DFT results

Formula  Symmetry  System  Theory  Remark  Result
diamond cubic Si  Fd-3m  In on Si's site next to Se on Si's site, net spin 0 μB at charge +1 and 1 μB at charge 0  DD-r2SCAN  -  mass-weighted displacement ΔQ between the charge states (+1/0) 1.37 amu^½ Å; largest displacement of an atom between the charge states (+1/0) 0.09 Å
4H-silicon carbide  -  complex formed by substitutional P on the C site and H at an interstitial site, quasi-cubic (k) C site, total magnetic moment 0 μB for q = +2 and 1 μB for q = +1, metastable configuration for q = +1  r²SCAN  one charge is never the lowest (negative U); it has rearranged away from the named sites; the pair isn't bound at some charges  mass-weighted displacement ΔQ between the charge states (+2/+1) 1.22 amu^½ Å; largest displacement of an atom between the charge states (+2/+1) 0.49 Å